Calculated properties

potassium-doped tetragonal ZrO₂ (space group P42/nmc) with K on 6.25% of its cation sites and compensating vacancies on 4.69% of its O sites, stress-free, one quasi-random Zr30K2O61 cell by r2SCAN+rVV10 (remark: the tetragonal cell is distorted, and is tetragonal only on average; nearer to cubic than to tetragonal) -> CN_eff(K) 6.8, d_mean(K), bond length 2.595 Å, CN_eff(Zr) 6.6, d_mean(Zr), bond length 2.145 Å, CN_eff(O) 3.4, d_mean(O), bond length 2.150 Å